Simulation summary

Formula, Symmetry, System, Theory, Remark, Reciprocal of the direction-averaged inverse hole effective mass [m_0]
ScGeSe2I, No. 119, -, LDA, doubtful, 1.646
LuBiAl2O6, No. 123, using the LaBiAl2O6 cell parameters, PBEsol, doubtful, 1.111